Al2CuSbO6 in P1
functional: r²SCAN+rVV10
ΔH_f: -2.27 eV/atom

HgCuPCl in C2/m
functional: r²SCAN+rVV10
ΔH_f: -0.35 eV/atom

Ga2Ge7 (gallium germanide) in P-43m
functional: DFT (r2SCAN)
ΔH_f: 0.18 eV/atom

Cu3ZrO4 in P21/c
functional: DFT (r2SCAN)
ΔH_f: -1.71 eV/atom

Ti11Mn8SnH8 (titanium manganese tin hydride) in C2/m
functional: DFT (r2SCAN)
ΔH_f: -0.29 eV/atom

Mg3W5Ag2 intermetallic in Pmma
functional: DFT (r2SCAN)
ΔH_f: -0.04 eV/atom

TiMn2ZnSm2Ba2O11 in P1
functional: r²SCANh
ΔH_f: -2.92 eV/atom

V5Ga2P in I4/mcm
functional: DFT (r2SCAN)
ΔH_f: -0.46 eV/atom

CdAlGeAs3 in I-4
functional: r²SCAN+rVV10
ΔH_f: -0.28 eV/atom

Ca3Bi2O in Cmcm
functional: r²SCAN+rVV10
ΔH_f: -1.69 eV/atom

TiPd3Si3 (titanium palladium silicide) in Immm
functional: DFT (r2SCAN)
ΔH_f: -0.60 eV/atom

GeW2O6 in P42/mnm
functional: DFT (r2SCAN)
ΔH_f: -1.97 eV/atom

FeMoF6 (iron molybdenum fluoride) in P-3m1
functional: r²SCAN+U
ΔH_f: -2.69 eV/atom

V3Ni20B6 (vanadium nickel boride) in Fm-3m
functional: DFT (r2SCAN)
ΔH_f: -0.31 eV/atom

Ni2CuSi2 (nickel copper silicide) in Cmcm
functional: DFT (r2SCAN)
ΔH_f: -0.30 eV/atom

Sc3InSe4 (scandium indium selenide) in Cmmm
functional: r²SCAN+rVV10
ΔH_f: -1.49 eV/atom